{"compound": "HfTiO₄", "space_group": "I4₁md", "system": "H in an interstitial position", "method": "derived from HSE06, and from the study of a defect (r²SCAN, against HSE06's band edges, with one trapped carrier's self-interaction removed), and from the study of a defect (r²SCAN, against HSE06's band edges)", "energy of formation of singly positively charged hydrogen with the Fermi energy at the hydrogen donor level [eV]": 1.41}
{"compound": "LaAuO₂", "space_group": "R3̄m", "system": "H in an interstitial position", "method": "derived from HSE06, and from the study of a defect (r²SCAN, against HSE06's band edges)", "energy of formation of singly positively charged hydrogen with the Fermi energy at the hydrogen donor level [eV]": 1.86}
{"compound": "Al₂Ge₂O₇", "space_group": "C2/c", "system": "H in an interstitial position", "method": "derived from HSE06, and from the study of a defect (r²SCAN, against HSE06's band edges)", "energy of formation of singly positively charged hydrogen with the Fermi energy at the hydrogen donor level [eV]": 2.13}
{"compound": "BaHfV₂O₈", "space_group": "C2/m", "system": "H in an interstitial position", "method": "derived from HSE06, and from the study of a defect (r²SCAN, against HSE06's band edges)", "energy of formation of singly positively charged hydrogen with the Fermi energy at the hydrogen donor level [eV]": 1.18}